Simulation summary

RPBE//r²SCAN+rVV10 run on α-cristobalite SiO2(101) slab terminated by 4.9 single Si–OH groups per nm² of surface, etch step (*NH)SiF(CH3)2 + HF(g) + NH3(g) → *NH2 + NH3(g) + SiF2(CH3)2(g) (HF breaking the last Si-N back bond, with NH3 as the proton's relay), 1.63 nm² supercell (remark: r2SCAN+rVV10 missed its lab check on barriers; a higher saddle may lie on the way; a proton is already shared or passed in the adsorbed state) finished: activation energy from the adsorbed state = 0.80 eV, ΔE_overall (maximum of later-state minus earlier-state energy, incl. desorption) = 0.80 eV
r²SCAN+rVV10 run on (0001)-oriented β-Si3N4 capped with F and NH at respective areal densities of 6.0 and 6.0 per nm², etch step (*N)SiF3 + H2O(g) → *NH + SiF3(OH)(g) (H2O breaking the last Si-N back bond; once the site has reacted with 2 HF), 1.50 nm² supercell (remark: this method missed its lab check on barriers) finished: activation energy from the adsorbed state = 1.41 eV, barrier height relative to the separated reactants = 0.92 eV, ΔE‡_rev (adsorbed products → TS) = 1.66 eV